When an added O atom (bonded to 6 Ti at 2.16 to 2.27 Å; 4.3 Å into the electrode from the electrode's outer plane) at O on N's site (4.3 Å into the electrode from the electrode's outer plane) in a stack of monoclinic ZrO2(010) between TiN(001) electrodes with 5.5 more O per nm² is calculated with PBEsol ΔSCF on r2SCAN geometries (remark: atoms' shifts narrowly missed their lab check; one small model of the interface; the shift's zero is unsure by a few tenths of an eV; includes this model's interface dipole), the O 1s binding energy minus its mean over atoms 3 to 5.5 Å from the metal in monoclinic ZrO2(010) without the defect is 0.75 eV, the initial-state component of the O 1s CLS vs. the mean line in pristine m-ZrO2(010) at 3–5.5 Å from the metal is 1.51 eV and the final-state term of ΔE_B(O 1s) relative to the mean E_B at 3–5.5 Å from the metal in defect-free monoclinic ZrO2(010) is -0.76 eV.
When an O atom (neighbours Ga at 1.84 Å (which has 4 O), Ga at 1.84 Å (4 O), In at 2.20 Å (6 O)) in amorphous oxide with a metal composition of In:Ga:Zn = 4:2:3 (quenched structure 3, no defects) is calculated with HSE06 ΔSCF on r2SCAN geometries (remark: not checked against measurements; a learned potential made the glass), the O 1s chemical shift in binding energy, referenced to the average of all O sites in the defect-free film is 0.35 eV.
We ran HSE06 ΔSCF on HSE06+D3(BJ) geometries on an O atom (bonded to 2 Hf at 1.94 to 1.99 Å with an angle of 110°; 0.0 Å from the defect's centre; 1.2 Å into the amorphous HfO2 from the interface) at an O dangling bond (backed by two Hf) (charge -1; 1.2 Å into the amorphous HfO2 from the interface) in a stack of amorphous HfO2 on single-layer MoS2 (remark: atoms' shifts narrowly missed their lab check; one small model of the interface) and found that its oxygen 1s binding energy minus its average over the interior of the amorphous HfO2 lacking the defect is -0.98 eV.
When an O atom (bonded to 2 Si at 1.60 to 1.72 Å with an angle of 129°; 2.3 Å from the defect's centre; 1.0 Å into the amorphous SiO2 from the interface) at interstitial H (charge -1; 0.5 Å into the amorphous SiO2 from the interface) in a stack of SiO2 on Si(111) is calculated with PBEsol ΔSCF on HSE06 geometries (remark: atoms' shifts narrowly missed their lab check; one small model of the interface), the oxygen 1s binding energy minus its average over the interior of the amorphous SiO2 lacking the defect is -1.99 eV, the initial-state O 1s CLS vs. the mean line of the defect-free a-SiO2 interior is -0.78 eV and the final-state relaxation component of the oxygen 1s photoemission shift from the average line inside the amorphous SiO2 before the defect is introduced is -1.21 eV.
When an O atom (bonded to 2 Hf at 2.03 to 2.29 Å and 1 Zr at 2.07 Å; 4.4 Å into the orthorhombic Hf0.5Zr0.5O2 from the electrode's outer plane that the polarization points away from) in a stack of orthorhombic-phase Hf0.5Zr0.5O2 layer contacted on both sides by tungsten (001) is calculated with PBEsol ΔSCF on r2SCAN geometries (remark: atoms' shifts narrowly missed their lab check; one small model of the interface; the shift's zero is unsure by a few tenths of an eV), the O 1s BE shift (vs. mean line in orthorhombic Hf0.5Zr0.5O2, 3–5.5 Å from the metal) is -0.30 eV, the initial-state part of the O 1s shift (relative to the mean line 3 to 5.5 Å from the metal in the orthorhombic Hf0.5Zr0.5O2) is -0.25 eV and the final-state (screening) part of the O 1s shift (relative to the mean line 3 to 5.5 Å from the metal in the orthorhombic Hf0.5Zr0.5O2) is -0.05 eV.
We ran HSE06 ΔSCF on r2SCAN geometries on an O atom (neighbours Ga at 1.89 Å (which has 5 O), Zn at 1.97 Å (4 O), In at 2.04 Å (5 O)) in low-density amorphous InGaZnO4 (4.75 g/cm³) (quenched structure 7, no defects) (remark: not checked against measurements; a learned potential made the glass) and found that its O 1s chemical shift in binding energy, referenced to the average of all O sites in the defect-free film is -0.32 eV.
We ran r2SCAN ΔSCF on r2SCAN+rVV10 geometries on an O atom (bonded to C and Al, and to Hf of the surface) of intact adsorbed AlMe2(OiPr) on hydroxylated monoclinic HfO2(-111), with 2.3 terminal OH and 2.3 bridging OH per nm² (coverage 0.76 per nm²) (remark: not checked against measurements) and found that its shift in oxygen 1s binding energy from that of oxygen bonded to carbon and aluminum in dimethylaluminium isopropoxide vapour is -0.45 eV, its initial-state part of the O 1s shift (relative to O bonded to C and Al in gaseous AlMe2(OiPr)) is 1.01 eV and its final-state (screening) part of the O 1s shift (relative to O bonded to C and Al in gaseous AlMe2(OiPr)) is -1.46 eV.
When an O atom (in C12H29HfO4; bonded to C and Hf; one of 3 alike) of reacted Hf(OiPr)4 (turned into C12H29HfO4 (with H from the slab, on O)) on silanol-terminated SiO2 (α-cristobalite, (101) face) with 4.9 single ≡Si–OH sites per nm² (0.61 nm⁻² coverage) is calculated with HSE06 ΔSCF on r2SCAN+rVV10 geometries (remark: not checked against measurements; other products may be lower), the core-level O 1s binding-energy shift (relative to O bonded to C and Hf in gaseous Hf(OiPr)4) is -0.37 eV.